[r²SCAN] Sr2InGaO5 (space group Cmc21): C44 = 58.0 GPa, C55 = 54.2 GPa, C66 = 68.7 GPa
[r²SCAN+rVV10] CdSb2O4 (space group C2/m): formation enthalpy = -1.4 eV atom⁻¹
[r²SCAN] Ir2Sc3Si4 (space group Pnma): average Bader charge of Sc = 1.57 e, average Bader charge of Ir = -2.17 e, average Bader charge of Si = -0.09 e
[r²SCAN+U+rVV10] Li2Co(CO3)2·4H2O (space group C2/c): formation enthalpy = -1.4 eV atom⁻¹
[r²SCAN] HfAg3F9 (space group Cc): energy above the ground-state hull = 56 meV per atom, E_coh per atom = 4.08 eV atom⁻¹, crystallographic density D_x = 6.23 g/cm^3, formation energy E_f calculated with spin–orbit coupling (SOC) = -2.318 eV atom⁻¹
[r²SCAN+rVV10] TlCl2 (space group I41/a): average Bader charge of Tl = 1.08 e, average Bader charge of Cl = -0.54 e
[r²SCAN+rVV10] C15H15NO4S (space group P-1): 2p orbital population per N atom (occupied states) = 3.8, centroid of the occupied N 2p PDOS (E_VBM = 0) = -5.90 eV, 3p orbital population per S atom (occupied states) = 1.4, centroid of the occupied S 3p PDOS (E_VBM = 0) = -7.65 eV
[HSE] RuAgO3 (space group R-3c): computed minimum direct band gap = 1.67 eV
[r²SCAN+U] Li2CrP2O7 (space group P21): volume = 12 A^3/atom
[r²SCAN] NpCu2Na2S4 (space group C2/m): effective mass of electrons = 3.00 m_e
[r²SCAN] InAuS2 (space group R-3m): centroid of the occupied S 3p PDOS (E_VBM = 0) = -2.92 eV
[r²SCAN] CrCu4Se4 (space group I-42m): K_0 = 67 GPa
[r²SCAN] GaAg4La (space group F-43m): formation enthalpy = -0.2 eV atom⁻¹
[r²SCAN] Zn5TiZr2 (space group I4/mmm): d_NN(Ti–Zn) = 2.65 Å, nearest-neighbour spacing d(Zn–Zn) = 2.65 Å, d_NN(Zr–Zn) = 2.85 Å
[r²SCAN] Cr2ThSi2 (space group I4/mmm): rigidity modulus = 78.1 GPa, tensile modulus = 191 GPa, Poisson's coefficient ν = 0.23, crystallographic density D_x = 7.25 g/cm^3, hydrostatic bulk modulus = 116 GPa, universal anisotropy index A^U = 0.11 [measured: density 7.53 g/cm³ (Cr2ThSi2 type, X-ray density, X-ray diffraction)]
[r²SCAN+rVV10] C3H12Li2N6O7S (space group C2/c): C46 = -1.0 GPa